DFT results

1. Sr₂Ti₂O₅ in P4/mmm: LAK volume 13.4 Å³ per atom
2. LaBiIn₂O₆ in Pmn2₁: GGA-PBEsol median energy of the optical transitions 6.336 eV
3. CoPt₇ in Fm3̄m, -1% (001) biaxial strain: HISS computed band gap 0.00 eV
4. Sc₃AsS₃ in Cm: GW (G0W0@r²SCAN) computed band gap 3.03 eV
5. Fr₂CuF₅ in P4/mmm: r²SCAN energy of formation -2.38 eV per atom
6. CoPt2Pd5 in I4/mmm, no spin: r²SCAN volume 14.5 Å³ per atom
7. δ-Ni₅Ga₃: r²SCAN density of states within about 0.2 eV of the Fermi level 0.473 states/eV per atom
8. Cd₅Hg₃Se₆Te₂ in R3m, uniaxially strained by +1.5% along [11̄00]: Stillinger-Weber (force field) energy relative to the unstrained cell 1.230 meV/atom, uniaxial stress, positive in tension 0.906 GPa